{"formula": "ordered InAs0.75P0.25", "sg": "P-43m", "xc": "PBE", "lattice constant a [Å]": 6.118, "density [g/cm³]": 5.186, "mean distance to the nearest neighbour [Å]": 2.626, "shortest distance from In to its first shell of neighbours [Å]": 2.603, "longest distance from In to its first shell of neighbours [Å]": 2.665}